crystal; space group; theory; result
Ga3Cu2La2; No. 63; r2SCAN; "imaginary part of the interband dielectric function at 3 eV 13; imaginary part of the interband dielectric function at 5 eV 9.0"
Ni2Mg5Sc4; No. 10; r2SCAN; "imaginary part of the interband dielectric function at 0.5 eV 109; imaginary part of the interband dielectric function at 0.75 eV 64; imaginary part of the interband dielectric function at 1 eV 37; imaginary part of the interband dielectric function at 1.25 eV 23; imaginary part of the interband dielectric function at 1.5 eV 16; imaginary part of the interband dielectric function at 2 eV 12"
Ti8CN4; No. 115; r2SCAN; "imaginary part of the interband dielectric function at 0.5 eV 59; imaginary part of the interband dielectric function at 0.75 eV 43; imaginary part of the interband dielectric function at 1 eV 38; imaginary part of the interband dielectric function at 1.25 eV 34; imaginary part of the interband dielectric function at 1.5 eV 26; imaginary part of the interband dielectric function at 2 eV 18"
Pd4NaAs3; No. 44; r2SCAN; "imaginary part of the interband dielectric function at 0.5 eV 61; imaginary part of the interband dielectric function at 0.75 eV 44; imaginary part of the interband dielectric function at 1 eV 37; imaginary part of the interband dielectric function at 1.25 eV 23; imaginary part of the interband dielectric function at 1.5 eV 21; imaginary part of the interband dielectric function at 2 eV 18"
Al4Ga3Ti2; No. 12; r2SCAN; "imaginary part of the interband dielectric function at 3 eV 23; imaginary part of the interband dielectric function at 5 eV 14"
Cu3GeSe4; No. 121; r2SCAN; "imaginary part of the interband dielectric function at 0.5 eV 18; imaginary part of the interband dielectric function at 0.75 eV 9.1; imaginary part of the interband dielectric function at 1 eV 3.7; imaginary part of the interband dielectric function at 1.25 eV 2.2; imaginary part of the interband dielectric function at 1.5 eV 3.5; imaginary part of the interband dielectric function at 2 eV 5.1"
SrCaNi2In4; Amm2; r2SCAN; "imaginary part of the interband dielectric function at 3 eV 14; imaginary part of the interband dielectric function at 5 eV 5.6"
Al2In3Hf3; No. 189; r2SCAN; "imaginary part of the interband dielectric function at 0.5 eV 38; imaginary part of the interband dielectric function at 0.75 eV 27; imaginary part of the interband dielectric function at 1 eV 36; imaginary part of the interband dielectric function at 1.25 eV 35; imaginary part of the interband dielectric function at 1.5 eV 26; imaginary part of the interband dielectric function at 2 eV 21"
Ni2Zr4N; No. 227; r2SCAN; "imaginary part of the interband dielectric function at 3 eV 17; imaginary part of the interband dielectric function at 5 eV 9.0"
Ta2VRh; P4/mmm; r2SCAN; "imaginary part of the interband dielectric function at 0.5 eV 65; imaginary part of the interband dielectric function at 0.75 eV 62; imaginary part of the interband dielectric function at 1 eV 54; imaginary part of the interband dielectric function at 1.25 eV 45; imaginary part of the interband dielectric function at 1.5 eV 33; imaginary part of the interband dielectric function at 2 eV 29"
ZnPd8Sr3; No. 160; r2SCAN; "imaginary part of the interband dielectric function at 0.5 eV 39; imaginary part of the interband dielectric function at 0.75 eV 41; imaginary part of the interband dielectric function at 1 eV 32; imaginary part of the interband dielectric function at 1.25 eV 29; imaginary part of the interband dielectric function at 1.5 eV 30; imaginary part of the interband dielectric function at 2 eV 16"
InMgSc; No. 156; r2SCAN; "imaginary part of the interband dielectric function at 3 eV 14; imaginary part of the interband dielectric function at 5 eV 6.8"
Mg8RuPt2; Immm; r2SCAN; "imaginary part of the interband dielectric function at 3 eV 12; imaginary part of the interband dielectric function at 5 eV 4.6"
HgNbZrC; No. 164; r2SCAN; "imaginary part of the interband dielectric function at 0.5 eV 39; imaginary part of the interband dielectric function at 0.75 eV 33; imaginary part of the interband dielectric function at 1 eV 29; imaginary part of the interband dielectric function at 1.25 eV 26; imaginary part of the interband dielectric function at 1.5 eV 22; imaginary part of the interband dielectric function at 2 eV 19"
Pt4ScLa2Ge3; No. 115; r2SCAN; "imaginary part of the interband dielectric function at 0.5 eV 56; imaginary part of the interband dielectric function at 0.75 eV 41; imaginary part of the interband dielectric function at 1 eV 24; imaginary part of the interband dielectric function at 1.25 eV 19; imaginary part of the interband dielectric function at 1.5 eV 14; imaginary part of the interband dielectric function at 2 eV 12"
ZnIrCaSr; No. 160; r2SCAN+rVV10; "imaginary part of the interband dielectric function at 0.5 eV 19; imaginary part of the interband dielectric function at 0.75 eV 25; imaginary part of the interband dielectric function at 1 eV 22; imaginary part of the interband dielectric function at 1.25 eV 18; imaginary part of the interband dielectric function at 1.5 eV 13; imaginary part of the interband dielectric function at 2 eV 11"
SrPd4Zn2Al; R-3m; r2SCAN; "imaginary part of the interband dielectric function at 0.5 eV 59; imaginary part of the interband dielectric function at 0.75 eV 39; imaginary part of the interband dielectric function at 1 eV 37; imaginary part of the interband dielectric function at 1.25 eV 16; imaginary part of the interband dielectric function at 1.5 eV 12; imaginary part of the interband dielectric function at 2 eV 10"
Sr2LaAu2; P4/mbm; r2SCAN; "imaginary part of the interband dielectric function at 0.5 eV 58; imaginary part of the interband dielectric function at 0.75 eV 51; imaginary part of the interband dielectric function at 1 eV 37; imaginary part of the interband dielectric function at 1.25 eV 25; imaginary part of the interband dielectric function at 1.5 eV 16; imaginary part of the interband dielectric function at 2 eV 12"
Ir4ZrY2Ge3; No. 115; r2SCAN; "imaginary part of the interband dielectric function at 0.5 eV 40; imaginary part of the interband dielectric function at 0.75 eV 29; imaginary part of the interband dielectric function at 1 eV 25; imaginary part of the interband dielectric function at 1.25 eV 19; imaginary part of the interband dielectric function at 1.5 eV 13; imaginary part of the interband dielectric function at 2 eV 14"
Cu2PdMg; No. 123; r2SCAN; "imaginary part of the interband dielectric function at 3 eV 8.1; imaginary part of the interband dielectric function at 5 eV 5.9"
GaPtCu2; No. 59; r2SCAN; "imaginary part of the interband dielectric function at 0.5 eV 61; imaginary part of the interband dielectric function at 0.75 eV 38; imaginary part of the interband dielectric function at 1 eV 28; imaginary part of the interband dielectric function at 1.25 eV 24; imaginary part of the interband dielectric function at 1.5 eV 17; imaginary part of the interband dielectric function at 2 eV 13"
Al5TiMg2; No. 139; r2SCAN; "imaginary part of the interband dielectric function at 0.5 eV 57; imaginary part of the interband dielectric function at 0.75 eV 44; imaginary part of the interband dielectric function at 1 eV 41; imaginary part of the interband dielectric function at 1.25 eV 47; imaginary part of the interband dielectric function at 1.5 eV 47; imaginary part of the interband dielectric function at 2 eV 33"
Ga4InAg; No. 12; r2SCAN; "imaginary part of the interband dielectric function at 3 eV 9.4; imaginary part of the interband dielectric function at 5 eV 2.3"
RhMoW; No. 107; r2SCAN; "imaginary part of the interband dielectric function at 0.5 eV 43; imaginary part of the interband dielectric function at 0.75 eV 46; imaginary part of the interband dielectric function at 1 eV 44; imaginary part of the interband dielectric function at 1.25 eV 54; imaginary part of the interband dielectric function at 1.5 eV 55; imaginary part of the interband dielectric function at 2 eV 35"
GeSbS; No. 12; r2SCAN+rVV10; "imaginary part of the interband dielectric function at 3 eV 8.5; imaginary part of the interband dielectric function at 5 eV 12"
Ta3Te4Se2; No. 12; r2SCAN+rVV10; "imaginary part of the interband dielectric function at 0.5 eV 43; imaginary part of the interband dielectric function at 0.75 eV 23; imaginary part of the interband dielectric function at 1 eV 15; imaginary part of the interband dielectric function at 1.25 eV 11; imaginary part of the interband dielectric function at 1.5 eV 12; imaginary part of the interband dielectric function at 2 eV 11"
PtMgY; No. 62; r2SCAN; "imaginary part of the interband dielectric function at 0.5 eV 68; imaginary part of the interband dielectric function at 0.75 eV 52; imaginary part of the interband dielectric function at 1 eV 39; imaginary part of the interband dielectric function at 1.25 eV 31; imaginary part of the interband dielectric function at 1.5 eV 24; imaginary part of the interband dielectric function at 2 eV 17"
CuRhLa; No. 74; r2SCAN; "imaginary part of the interband dielectric function at 3 eV 19; imaginary part of the interband dielectric function at 5 eV 8.9"
Pt2SnTe3; P-3m1; r2SCAN+rVV10; "imaginary part of the interband dielectric function at 0.5 eV 67; imaginary part of the interband dielectric function at 0.75 eV 56; imaginary part of the interband dielectric function at 1 eV 45; imaginary part of the interband dielectric function at 1.25 eV 29; imaginary part of the interband dielectric function at 1.5 eV 25; imaginary part of the interband dielectric function at 2 eV 22"
MoScSi; No. 62; r2SCAN; "imaginary part of the interband dielectric function at 0.5 eV 33; imaginary part of the interband dielectric function at 0.75 eV 25; imaginary part of the interband dielectric function at 1 eV 28; imaginary part of the interband dielectric function at 1.25 eV 27; imaginary part of the interband dielectric function at 1.5 eV 24; imaginary part of the interband dielectric function at 2 eV 24"
Sn12ScCa3; No. 123; r2SCAN; "imaginary part of the interband dielectric function at 3 eV 9.2; imaginary part of the interband dielectric function at 5 eV 5.6"
Pt3RhB; No. 71; r2SCAN; "imaginary part of the interband dielectric function at 0.5 eV 139; imaginary part of the interband dielectric function at 0.75 eV 70; imaginary part of the interband dielectric function at 1 eV 40; imaginary part of the interband dielectric function at 1.25 eV 28; imaginary part of the interband dielectric function at 1.5 eV 22; imaginary part of the interband dielectric function at 2 eV 14"